compound & symmetry & case & theory & remark & result \\
\hline
Kr & Fm$\bar{3}$m, no. 225 & at 2 GPa & r2SCAN meta-GGA & doubtful & m$_h$* (harmonic average over directions) 1.475 m₀ \\
SrSbS4 & P-1 & - & DFT-LDA & - & m$_h$* (harmonic average over directions) 0.947 m₀ \\
C$_{10}$Br$_8$N$_2$ & P2$_1$/c, no. 14 & at 1 GPa & HSE06+D3(BJ) & doubtful & m$_h$* (harmonic average over directions) 2.671 m₀ \\
Li3YAs2 & P-3m1 & - & r2SCAN meta-GGA & - & m$_h$* (harmonic average over directions) 0.287 m₀ \\
Rb2HgSnSe4 & I-42m & - & DFT-LDA & - & m$_h$* (harmonic average over directions) 0.565 m₀; isotropic shear modulus μ (Hill approximation) 14.85 GPa; Young's modulus (Voigt–Reuss–Hill average) 37.59 GPa; elastic constant C$_{11}$ 46.12 GPa; elastic constant C$_{12}$ 14.75 GPa \\
CuFeBr$_2$I$_2$ & C2, no. 5 & - & HSE06 hybrid DFT & doubtful & m$_h$* (harmonic average over directions) 1.740 m₀ \\
Ag$_2$ZrSSe$_2$ & Cmc2$_1$, no. 36 & - & r2SCAN meta-GGA & doubtful & m$_h$* (harmonic average over directions) 0.868 m₀ \\
Rb$_2$NaAuH$_6$ & I4/mmm, no. 139 & - & DFT-LDA & - & m$_h$* (harmonic average over directions) 0.809 m₀ \\
Mg2Al2Se5 & P-3m1 & at 2 GPa & GLLB-SC & - & m$_h$* (harmonic average over directions) 0.724 m₀ \\
chalcopyrite MgSnSb$_2$ & - & - & DFT (PBEsol) & - & m$_h$* (harmonic average over directions) 0.089 m₀ \\
CuGaSi$_2$O$_6$ & R3, no. 146 & -2% biaxial strain in the (0001) plane & TASK & doubtful & m$_h$* (harmonic average over directions) 5.942 m₀ \\
Mg$_3$CdF$_8$ & Cmmm, no. 65 & -1.5% biaxial strain in the (100) plane & r2SCAN meta-GGA & doubtful & m$_h$* (harmonic average over directions) 1.569 m₀ \\
C$_4$H$_5$N$_3$Se$_5$ & P$\bar{1}$, no. 2 & - & DFT-LDA & - & m$_h$* (harmonic average over directions) 1.164 m₀ \\
C$_4$MnNS$_5$ & C2/c, no. 15 & at 1 GPa & rVV10 & - & m$_h$* (harmonic average over directions) 1.407 m₀ \\
CaK$_2$Se$_2$ & P$\bar{3}$m1, no. 164 & -0.8% biaxial strain in the (10-10) plane & DFT (PBEsol) & doubtful & m$_h$* (harmonic average over directions) 2.312 m₀ \\
Ga$_5$AlP$_2$As$_4$ & Pmm2, no. 25 & - & optB88-vdW & - & m$_h$* (harmonic average over directions) 0.140 m₀ \\
PtSeBr & C2/m, no. 12 & - & DFT (PBEsol) & doubtful & m$_h$* (harmonic average over directions) 1.521 m₀ \\
Ge6SSe2Te3 & C2/m & - & DFT-LDA & doubtful: the gap is so narrow that the bands may be inverted & m$_h$* (harmonic average over directions) 0.036 m₀ \\
Pb$_5$TaSb$_3$O$_{15}$ & P3m1, no. 156 & - & BLYP & - & m$_h$* (harmonic average over directions) 5.046 m₀ \\
Hg$_2$Mg$_3$S$_4$Se & I$\bar{4}$m2, no. 119 & - & DFT (PBEsol) & - & m$_h$* (harmonic average over directions) 0.389 m₀; isotropic shear modulus μ (Hill approximation) 16.28 GPa; Young's modulus (Voigt–Reuss–Hill average) 44.56 GPa; elastic constant C$_{11}$ 86.83 GPa; elastic constant C$_{12}$ 36.17 GPa \\
C$_4$H$_{11}$NO$_2$Se & Pmn2$_1$, no. 31 & on the lattice of C4H11NO2S & r2SCAN+rVV10 & - & m$_h$* (harmonic average over directions) 1.326 m₀ \\
LiScHf2O6 & R3 & - & DFT-LDA & doubtful & m$_h$* (harmonic average over directions) 1.980 m₀ \\
Ca$_2$MgO$_3$ & P$\bar{3}$m1, no. 164 & - & mBEEF & - & m$_h$* (harmonic average over directions) 1.006 m₀ \\
NaYIn2I6 & R3 & - & r2SCAN-L & - & m$_h$* (harmonic average over directions) 1.869 m₀ \\
Cu$_2$AlInO$_4$ & R$\bar{3}$m, no. 166 & - & optB88-vdW & doubtful & m$_h$* (harmonic average over directions) 1.366 m₀ \\
Ca$_5$S$_4$Se & C2/m, no. 12 & +2.25% shear strain between [001] and [010] & DFT (PBEsol) & - & m$_h$* (harmonic average over directions) 0.487 m₀; energy relative to the unstrained structure 1.748 meV per atom; shearing stress (τ) 1.082 GPa \\
Ag6AsPS6 & R3 & - & rSCAN & - & m$_h$* (harmonic average over directions) 0.567 m₀ \\
Pb$_2$Zn$_2$SeTe$_3$ & P3m1, no. 156 & - & DFT-LDA & - & m$_h$* (harmonic average over directions) 0.451 m₀ \\
C$_{18}$H$_{12}$N$_4$ & P$\bar{1}$, no. 2 & - & r2SCAN+D3(BJ)-ATM & doubtful & m$_h$* (harmonic average over directions) 0.810 m₀ \\
4H-GeC & P6$_3$mc, no. 186 & -1.5% uniaxial strain along [0001] & r2SCAN meta-GGA & - & m$_h$* (harmonic average over directions) 0.397 m₀; energy relative to the unstrained structure 3.971 meV per atom; uniaxial stress (+ tensile, − compressive) -7.192 GPa \\
Ba$_2$Zn$_2$PSbO & Cm, no. 8 & on the lattice of Ba2Zn2PAsO & r2SCAN meta-GGA & - & m$_h$* (harmonic average over directions) 0.264 m₀ \\
C$_{10}$H$_{14}$MgN$_4$O$_8$ & P$\bar{1}$, no. 2 & at 2 GPa & r2SCAN+D3(BJ) & doubtful & m$_h$* (harmonic average over directions) 7.920 m₀ \\